Formula; Symmetry; Functional; Remark; Result
Rh4TiTa3; I4/mmm; r²SCAN; without LO-TO splitting; highest-frequency Γ mode without LO–TO splitting 255 cm^-1
Pb2P2Te5; P-3m1; BEEF-vdW; -; softest optical mode frequency at q = 0 (negative if unstable) -75.05 cm^-1